Computed values

rev-vdW-DF2 run on Ru(cyclo[CH2CHCHCHCHCH])(C6H6) adsorbed on Ru/Si-terminated CsCl-type RuSi(110) finished: shortest Ru-Si distance (adsorbate Ru, surface Si) = 2.35 Å, minimum Ru(ads)-Ru(surf) bond distance = 2.72 Å, shortest C-Ru distance (adsorbate C, surface Ru) = 2.30 Å, maximum Ru–C bond distance in the adsorbate = 2.38 Å, largest C-C bond length inside the adsorbate = 1.53 Å